DFT results

A-La$_2$O$_3$, pair made of substitutional N on the O site and substitutional Al on the La site, charge 0, spin 1/2, on the O site with 6 La at a mean 2.73 Å, about Cs symmetry, nucleus: O with 4 La at 2.34 to 2.41 Å, 3.0 Å from the atom with the most spin, mean of 2 alike
functional: DD-PBE0 on HSE06 geometries
remark: this charge is never the stable one
isotropic ¹⁷O hyperfine coupling a: -0.23 MHz
axial ¹⁷O hyperfine coupling b (A∥ = a + 2b): -0.96 MHz
quadrupole coupling eQVzz/h of ¹⁷O: 0.30 MHz
net spin on the atom (in its Voronoi cell): 0.004 electrons